Calculated properties

Within ωB97M-V//r²SCAN+rVV10, SiH4 adsorbed on β-Si3N4(0001) with 6.0 Cl and 6.0 NH per nm² (coverage 0.67 per nm², intact) (remark: not checked against measurements) is found to have an adsorption energy (negative if bound) of -0.17 eV.